GGA-PBEsol gives neutral Va_Sr in hexagonal Li2SrHfGe2 (space group P-62m) (36-atom supercell, referenced to the pure elements) (remark: doubtful: it includes the strain energy of another functional's geometry) a defect formation energy of 2.59 eV. GGA-PBE gives orthorhombic SnPbZrTiO6 (space group Pmm2) (remark: doubtful: the cell and its end members may not have kept one structure) an energy of mixing from Pb2ZrTiO6 and Sn2ZrTiO6 in the P4mm structure of -1.241 meV/atom. r²SCAN gives trigonal TaSi3C2Ge2 (space group P3m1) a density of states within about 0.2 eV of the Fermi level of 0.392 states/eV per atom. GGA-PBE predicts that Ta5NbN3 (space group Cm) has a volume of 13.5 Å³ per atom. PBEsol+D3 predicts that neutral Va_N in willemite-II Si3N4 (space group I-43d) (28-atom simulation cell) has a net spin moment of the cell of 1 μB and a largest spin moment on one atom of 0.202 μB. GGA-PBE predicts that Bi_Cd in trigonal Pb2CdS2Se (space group P3m1) (substitution level 1/4) has a lattice constant a of 4.192 Å, a lattice constant c of 10.34 Å, a mean distance from the doped site to its 6 nearest neighbours of 2.919 Å and a change in volume per atom of 1.981 %. SevenNet-0 (machine-learned potential) predicts that Hg2ZnSTe2 (space group Imm2) has a volume of 30.9 Å³ per atom. GGA-PBEsol predicts that Al5N2P2As (space group R3m) has a volume of 16.5 Å³ per atom. r²SCAN gives trigonal InAlPSb (space group P3m1) a density of states within about 0.4 eV of the Fermi level of 0.061 states/eV per atom. PBE+D3(BJ) predicts that a nanosheet of monoclinic Bi2TeSe2 (space group C2/m) (2 ML) has an electron affinity of 4.77 eV. r²SCAN predicts that trigonal In2AlNP2 (space group P3m1) has a lattice constant a of 3.856 Å, a lattice constant c of 9.516 Å, a density of 4.507 g/cm³, a mean distance to the nearest neighbour of 2.283 Å and a shortest distance between two atoms of 2.170 Å. GGA-PBEsol predicts that monoclinic GeSn5N8 (space group Pm) (remark: doubtful: the gap is so narrow that the bands may be inverted) has a hole mass (harmonic mean over directions) of 2.143 m_e. GGA-PBE gives the (111) cubic Li2O surface (space group Fm-3m) (13.4 Å thick film) a calculated smallest direct gap of 2.957 eV. GFN1-xTB (tight binding) predicts that rhombohedral Si7P (space group R-3m) (near configuration) has a calculated gap between filled and empty levels of 0.062 eV. r²SCAN gives a nanosheet of In2TeSe (remark: doubtful) an ionization potential of 5.84 eV. PET-OMAD-S (machine-learned potential) predicts that monoclinic ZrTiGe2Si2 (space group C2) has a volume of 15.9 Å³ per atom.